First-principles data

formula; symmetry; system; theory; result
tetragonal chromium phosphide (Cr₃P); I4̄2m, #121; -3% (110) biaxial strain, out-of-plane dimension fixed; DFT-PBE; "average nearest-neighbor distance ⟨dNN⟩ 2.253 Å; shortest bond length from Cr to its first coordination sphere 2.206 Å; maximum first-shell Cr–neighbour separation r_max 2.917 Å"
rhombohedral GaSbP₆; R3m, #160; +2% (0001) biaxial strain, out-of-plane dimension fixed; DFT-PBEsol; "average nearest-neighbor distance ⟨dNN⟩ 2.336 Å; shortest bond length from Sb to its first coordination sphere 2.642 Å; maximum first-shell Sb–neighbour separation r_max 2.828 Å"
Fe3Pt2Ni3; P4mm; -4.5% uniaxial strain along [110], other dimensions held; DFT-PBEsol; "average nearest-neighbor distance ⟨dNN⟩ 2.445 Å; shortest bond length from Fe to its first coordination sphere 2.445 Å; maximum first-shell Fe–neighbour separation r_max 2.641 Å"
WSnS₂Se₂; -; two-dimensional crystal; DFT-PBE; "average nearest-neighbor distance ⟨dNN⟩ 2.516 Å; vertical distance between the top and bottom atoms 3.377 Å; a-axis length 3.330 Å; b 6.647 Å; mean Sn-site bond distance (CN = 6) 2.814 Å"
tetragonal hafnium zirconium molybdenum nitride (Hf₂ZrMoN₄); P4mm, #99; fixed Hf₂TiMoN₄ cell; DFT-PBE; "average nearest-neighbor distance ⟨dNN⟩ 2.168 Å; mean Zr-site bond distance (CN = 6) 2.229 Å"
orthorhombic yttrium scandium indium nitride (YScInN₃); Imm2, #44; [001]–[100] shear strain: +1.8%; DFT-PBEsol; "average nearest-neighbor distance ⟨dNN⟩ 2.272 Å; shortest bond length from N to its first coordination sphere 2.241 Å; maximum first-shell N–neighbour separation r_max 2.481 Å"
gallium sulfide (GaS); -; two-dimensional crystal, +1.5% equibiaxial in-plane strain; DFT-PBE; "average nearest-neighbor distance ⟨dNN⟩ 2.374 Å; vertical distance between the top and bottom atoms 4.597 Å; shortest bond length from S to its first coordination sphere 2.374 Å; maximum first-shell S–neighbour separation r_max 2.374 Å"
rhombohedral NbZrCN; R3m, #160; fixed HfZrCN cell; DFT-PBE; "average nearest-neighbor distance ⟨dNN⟩ 2.287 Å; mean Nb-site bond distance (CN = 6) 2.287 Å"